A sheet of niobium oxide dibromide (No. 5) (1 layer) was studied in HSE06+D3, where its calculated direct band gap equals 2.159 eV.

Within r²SCAN, S_F (next to 2 Ni and 1 Zn) in SrNi₂ZnF₈ (No. 65) (1 in 32) is found to have a M_tot per cell of 17 Bohr magnetons and a largest local magnetic moment (spin contribution) of 1.763 Bohr magnetons.

Ti₆Bi₂N (No. 164) was studied in r²SCAN, where its cell volume per atom equals 16.7 Å3/atom.

Within PET-OMat-S (machine-learned potential), Fe5Co6Ge (Immm) is found to have a bulk modulus K of 172 GPa.